DFT results

compound & symmetry & system & method & remark & result \\
\hline
single Nb adatom at a type-A step edge (square microfacet) of Pd(111) & - & - & r2SCAN+rVV10 & this method missed its lab check on metal adatoms; the adatom is metastable, as it's lower once it enters or rearranges the surface; the slab's magnetism may be an artefact & adsorption energy of the adatom attached to the step from the lower terrace, free-atom reference (negative = bound) -7.485 eV \\
AlSc & Pm$\bar{3}$m, No. 221 & freestanding [111]-oriented nanowire, 0.77 nm in diameter,, longitudinal transport at 300 K, one 14-atom Al$_7$Sc$_7$ unit per period & RPBE on rescaled r2SCAN geometries & not checked against measurements; partly reconstructed from the ideal cut; very sensitive to the Fermi level & Sharvin conductance at a Fermi-level offset of -0.2 eV 4.06 G₀; Sharvin conductance at a Fermi-level offset of -0.1 eV 3.46 G₀; Sharvin conductance at a Fermi-level offset of +0.1 eV 2.20 G₀; Sharvin conductance at a Fermi-level offset of +0.2 eV 1.80 G₀ \\
aqueous conversion of [Mo(H3SiO4)(OH)3(H2O)] (trigonal bipyramidal, triplet, ligand bound by 1 O, protonated at O ×3) to [MoO(H3SiO4)(OH)(H2O)3] (octahedral, singlet, ligand bound by 1 O, protonated at O ×3) & - & balanced by liquid water; ligand, in any protonation state: silicate & r2SCAN-D4/SMD//B3LYP-D4 with no outer waters & not checked against measurements & standard-state Gibbs free energy change (25 °C) 64.6 kJ mol⁻¹ \\
zinc-blende ZnS & F-43m & interstitial Pd & HSE06 & a lower state may be missing; less sure for a partly filled d or f shell; a charge may not be stable; the host's gap may be too narrow; this method missed its lab check & (+/2+) thermodynamic transition level above the valence band edge 0.11 eV; (+/2+) thermodynamic transition level below the conduction band edge 3.27 eV \\
solid Sn(C10H20NO3)(OtBu) (C10H20NO3 has SMILES CC(C)([O-])CN(CC[O-])CC(C)(C)[O-]) & - & molecular crystal, sp. gr. P21/c, Z(primitive) = 8 & rev-vdW-DF2 & - & ρ$_{calc}$ 1.519 g/cc; length of the crystallographic unique axis 10.378 angstrom \\
Ta$_2$C & P$\bar{3}$m1, No. 164 & interstitial gallium (Ga$_{i}$) diffusion & optB86b-vdW on r2SCAN geometries & not checked against measurements & E$_m$ in the (001) plane 3.61 eV; E$_m$ (3D), upper bound 3.93 eV; solution energy at the highest saddle point, relative to bulk Ga 8.18 eV \\
the gas-phase oxidative addition RhCl3 + CH4 → RhH(CH3)Cl3 & - & - & ωB97X-D3(BJ) & a species has a lower, rearranged form; a species is a high-lying triplet, not what would really form & Hirshfeld charge of the rhodium atom in the product 0.48 e \\
ZrO$_2$($\bar{1}$11) (monoclinic, clean surface) & - & ordered monolayer of the carboxylic acid C12H25NO2 (R-COOH → RCOO* + H*, R = 11-aminoundecyl, H* on a surface anion) & BEEF-vdW on rev-vdW-DF2 geometries & this kind of calculation missed its lab check & grafting density that minimizes the energy per molecule (candidates 2.25 and 4.51) 2.25 molecules/nm² \\
cubic GaP & - & As$_{i}$, 1E20 defects/cc, defect charge -1, free-carrier scattering off & PBEsol (partly with r2SCAN force constants) + T-matrix and Boltzmann transport & the same calculation in r2SCAN missed its lab check on dopants that give free carriers; the defect's scattering is probably a little low; from a small supercell, whose images affect the defect strongly & mode-averaged phonon-defect scattering rate at ν = 0.5 THz 0.26 ns⁻¹; mode-averaged phonon-defect scattering rate at ν = 1 THz 11 ns⁻¹; mode-averaged phonon-defect scattering rate at ν = 1.5 THz 190 ns⁻¹; mode-averaged phonon-defect scattering rate at ν = 2 THz 150 ns⁻¹; mode-averaged phonon-defect scattering rate at ν = 3 THz 91 ns⁻¹ \\
reaction TaCl* → Ta* + Cl* on Al-terminated Al$_3$Ta(110) precovered with 8.6 C per nm² & - & cell cross-section 1.4 nm^2 & harmonic transition-state theory on r2SCAN+rVV10//rev-vdW-DF2 & the same calculation in rev-vdW-DF2 missed its lab check on clean surfaces' barriers; the surface itself rearranges; the layer has a lower arrangement that the search missed; the saddle has no imaginary mode on a rigid slab; may include a further rebuilding of the surface & log₁₀ of the forward rate constant k$_f$ (s⁻¹) at 200 °C 1.0; log₁₀ of the forward rate constant k$_f$ (s⁻¹) at 300 °C 3.0; log₁₀ of the forward rate constant k$_f$ (s⁻¹) at 400 °C 4.3 \\
amorphous indium gallium zinc oxide with an atomic ratio of In:Ga:Zn = 1:4:1 & - & Zn atom (bonded to 4 O; 2.73 Å from the defect) at an O vacancy (charge +2; the missing O was bonded to 1 In, 2 Ga and 1 Zn; nearest metals In at 2.4 Å, Ga at 2.5 Å, Zn at 2.7 Å, Ga at 2.8 Å and Zn at 3.2 Å) & r²SCAN & such values missed their lab check; a learned potential made the glass; includes a lasting rearrangement of the glass & ⁶⁷Zn quadrupole coupling C_Q (eQV_zz/h) 38.9 MHz; asymmetry parameter η of the electric field gradient tensor 0.51 \\
Al_5 cluster supported on bare rutile TiO$_2$(110) & - & most stable cluster geometry obtained, surface reaction not included & PBEsol & the same calculation in r2SCAN+rVV10 missed its lab check; an atom lies within the surface; the lowest form lies wholly beneath the top layer; the intact adatom is only metastable; the program warned about an electronic state; depends on the slab's thickness & cluster binding energy per atom vs. separated adatoms on the surface (positive = bound) -0.66 eV; reaction energy for cluster(N) → cluster(N−1) + isolated adatom, all adsorbed -1.06 eV \\
Al$_7$ScN$_8$ & Cm, No. 8 & Bi$_{Sc}$, ordered alloy & r2SCAN with HSE06 band edges & spin-orbit coupling matters here, and is left out; a charge may not be stable; the host's gap may be too narrow & (2-/-) thermodynamic transition level above the valence band edge 5.25 eV; (2-/-) thermodynamic transition level below the conduction band edge 0.10 eV \\
Sb-doped Zn$_2$SnO$_4$ (P$_{4122}$), 6.25% Sb_Zn, 1.5×10²¹ cm⁻³ & - & neutral dopants periodically arranged on sites of symmetry 2 with 4-fold oxygen coordination, undoped lattice constants from r2SCAN, SOC omitted & LAK on r2SCAN geometries & not checked against measurements & band velocity at E$_F$ normalised to the undoped value after correction for band folding by the dopant array 0.87; spectral weight of the band crossing E$_F$ after unfolding 80 %; Sb-projected weight of the band at E$_F$ 6.2 %; Fermi-surface band character from the original atom on the dopant site, before substitution 2.0 % \\
germanium vacancy close to the Ge(001)/GeO$_2$ interface & - & 2.1 Å into the Ge from interface 1, Ge coordination 4 & TASK & one site in one model; the defect moves or rebonds away from this site; includes a wider rearrangement of the stack; its rebonding leaves an atom further out short of a bond; not converged with the cell's size; the same calculation in HSE06 missed its lab check & U_eff (q = -3) -0.50 eV \\
excess La atom in non-crystalline Si$_4$O$_5$N$_2$ & - & in charge state +2, E$_F$ = (E$_{VBM}$ + E$_{CBM}$)/2, averaged over the most favourable site per cell & DD-PBE0 on r2SCAN geometries & not checked against measurements; a learned potential made the glass; charge or spin leaves the guest in some cells & solution energy relative to a free La atom -5.34 eV \\
gaseous P(iPr)3⁺ & - & doublet, cation of: triisopropylphosphine & ωB97X-D3(BJ) & - & net atomic charge of phosphorus in the Hirshfeld scheme 0.43 e; Hirshfeld charge on each isopropyl ligand 0.18 e; P Hirshfeld spin population 0.71; Hirshfeld spin population on each isopropyl ligand 0.10 \\
HfO$_2$ & Pca2$_1$, No. 29 & Ti$_{Hf}$, charge -1, spin 1/2, about C1 symmetry, nucleus: Ti with 7 O at 2.03 to 2.39 Å, part of the defect and with the most spin & r2SCAN on HSE06 geometries & transition-metal guests' couplings missed their lab check; the electron may be partly the host's own; the orbital term is left out, and may be large; in a test radical the isotropic part was over 25% off the all-electron value & A$_{dip}$(⁴⁷Ti) (A∥ = A$_{iso}$ + 2A_dip) 16.6 MHz \\
2H-AlN & - & Be$_{Al}$–Sc$_{Al}$, charge +1, spin 1, about C1 symmetry, nucleus: Sc with 4 N at 2.02 to 2.14 Å, part of the defect, 3.77 Å from the atom with the most spin & HSE06 & transition-metal guests' couplings missed their lab check & ⁴⁵Sc HFC principal component A$_{ii}$ (smallest by absolute value) 22.8 MHz; ⁴⁵Sc A-tensor principal component of intermediate magnitude 23.7 MHz; eigenvalue of the hyperfine matrix A(⁴⁵Sc) with the largest absolute value 64.2 MHz; core spin-polarisation part of the isotropic HFCC of scandium-45 -4.34 MHz \\
ZrC & Fm$\bar{3}$m, No. 225 & rhodium diffusing by the vacancy mechanism, occupying the C lattice site, associated with a missing C atom & PBEsol on r2SCAN geometries & not checked against measurements & binding energy of the solute–vacancy pair (positive values mean binding) 0.33 eV \\
gas-phase ligand exchange Rh(hfac)(CO)2 + SiH2Cl2 → RhCl(CO)2 + SiH2ClOC(CF3)(CHC(CF3)(O)) & - & hfac: hexafluoroacetylacetonate & ωB97M-V//ωB97X-D3(BJ) & not checked against measurements; the saddle lies below the separated products; a lower saddle may exist & activation enthalpy at 298 K relative to the separated reactants on the singlet surface 88.1 kJ mol⁻¹ \\
amorphous In-Ga oxide (In:Ga = 3:1) & - & O atom (of those within 4 Å) whose 1s level changes most at interstitial H (charge -1) & HSE06 on r2SCAN geometries & such values missed their lab check; a learned potential made the glass; some sites may ionize in a larger cell; some sites aren't minima in HSE06; some sites include a lasting rearrangement of the glass; most sites probably have a lower form & mean abs(C_Q) of ¹⁷O over 34 sites 4.02 MHz; min abs(C_Q) of ¹⁷O over 34 sites 1.14 MHz; maximum magnitude of the ¹⁷O quadrupolar coupling constant C_Q over 34 sites 6.54 MHz; site-to-site variation in the absolute ¹⁷O quadrupole coupling constant C_Q (1σ, 34 sites) 1.52 MHz; ¹⁷O C_Q magnitude (mean of the 8 sites with 2 In and 1 Ga neighbors) 4.99 MHz; ¹⁷O NQCC magnitude abs(C_Q), averaged over the 10 sites where it is bonded to 3 In 4.30 MHz \\
bare Cu$_2$O (111) substrate & - & surface Cu atom (bonded to H and 2 O; 0.6 Å below the adsorbate-free surface's top heavy atom) beside reacted SiH4 (split into SiH3 (on Cu and O) and H (on Cu)), adsorbed at an areal density of 0.81/nm² & r2SCAN+rVV10 & another termination may be more stable; the surface is metastable, as it has a lower form; includes a rearrangement of the slab; other products may be lower & Cu-H bond distance 1.67 angstrom; shortest Cu–O bond 1.94 angstrom; longest Cu–O bond 2.01 angstrom \\
amorphous In-Ga-O with In:Ga = 1:1 & - & Ga atom (with a share of the trapped electrons; neighbours O at 1.83, 1.85 and 1.94 Å; nearest metal In at 2.57 Å; 1.59 Å from the defect) at an O vacancy (charge 0; the missing O was bonded to 1 In and 2 Ga; nearest metals In at 1.3 Å, Ga at 1.6 Å, In at 3.5 Å, Ga at 3.5 Å and Ga at 3.5 Å) & r²SCAN & a learned potential made the glass; includes a lasting rearrangement of the glass & s-electron gain inside the atomic sphere vs. the same atom with no defect 0.07 \\
the aqueous reaction HF + Si(OH)3(SbH2) → SiF(OH)3 + SbH3 & - & undissociated molecules at 1 mol/L in pure water, no explicit solvent & LC-ωPBE-D3(BJ)/SMD//B3LYP-D4 & checked against only a few measurements; the continuum hydrates HF too weakly & ΔG at 25 °C -121.8 kJ mol⁻¹ \\
Ni substituting for Sc at the coincidence interface of Al3Sc(111) with Ti(0001) & - & one solute atom per 0.87 nm², matched at 1:4 surface cells, rotated by 0°, Ti strained by -1.6% and -1.6% & r²SCAN & not checked against measurements; an idealized interface, with no sites tried inside the Ti & ΔE$_{seg}$ for the lowest-energy segregation site, bulk Al$_3$Sc substitutional reference (negative = attractive) -1.07 eV \\
O interstitial near the amorphous HfO$_2$/amorphous InGaZnO$_4$ interface & - & interface 2, 6.9 Å into a-InGaZnO$_4$, bonds to 1 In + 1 O + 1 Zn (q = 0) and to 1 Ga + 3 Zn (q = -2) & HISS & one site in one model; a metastable level in HSE06; includes a wider rearrangement of the stack; the defect moves or rebonds away from this site; not converged with the cell's size; its depth differs with its charge; the same calculation in HSE06 missed its lab check & ε(-1/-2) − E$_{VBM}$, a-InGaZnO$_4$ 1.38 eV \\
Si DB backed by three C atoms near the 4H-SiC(0001)/Al$_2$O$_3$ interface & - & 0.8 Å into the 4H-SiC from interface 1, the Si face, (0001), of 4H-SiC against Al2O3, total charge 0, reaction: Si• + NH3 → Si-NH2 + H & r²SCAN & one path at one site in one model; an end point may not be fully relaxed; the path dips below its start; not checked against measurements & initial-state energy on the reaction path, measured from the bare neutral dangling bond and isolated NH$_3$ 0.21 eV \\
TiSi$_2$ & Cmcm, No. 63 & Li$_{Si}$, lowest-energy inequivalent site, rich limits bounded by the elemental phases or spontaneous vacancy formation, competing compounds not considered & optB86b-vdW on r2SCAN geometries & not checked against measurements & defect formation energy of dissolved Li, Ti-rich chemical potentials, bulk Li reference -0.69 eV; defect formation energy of dissolved Li, Si-rich chemical potentials, bulk Li reference 0.16 eV \\
heavily doped β-Ga$_2$O$_3$ (C2/m) in which S occupies 1.11% of the O positions (N_S = 6.3×10²⁰ cm⁻³) & - & neutral dopant superlattice, 3 Ga nearest neighbors, 1 of them tetrahedrally coordinated, lattice fixed at the undoped r2SCAN value, without SOC & TASK on r2SCAN geometries & not checked against measurements & number of free carriers per dopant atom in the host bands 0.00 \\
4H-SiC & - & chlorine substituting for carbon complexed with vanadium substituting for silicon, 4H polytype, charge +2, spin 1, on the quasi-cubic site of C and the quasi-cubic site of Si, about C3v symmetry, nucleus: Si with 4 C at 1.84 to 1.91 Å, 3.17 Å from the atom with the most spin, mean of 6 alike & HSE06 & the isotropic part lacks core polarization & ²⁹Si Fermi contact term -5.22 MHz; ²⁹Si anisotropic HFCC A$_{aniso}$ (A∥ = A$_{iso}$ + 2A_aniso) -0.50 MHz \\
single S atom adsorbed on W(211) & - & - & transition-state theory on RPBE with PBEsol's prefactor & the same calculation in r2SCAN+rVV10 missed its lab check on barriers & site-to-site jump frequency per path along the easiest direction at 25 °C 430000 s⁻¹; site-to-site jump frequency per path along the easiest direction at 100 °C 1.2e+07 s⁻¹; site-to-site jump frequency per path along the easiest direction at 250 °C 5.2e+08 s⁻¹; site-to-site jump frequency per path along the easiest direction at 400 °C 4.2e+09 s⁻¹ \\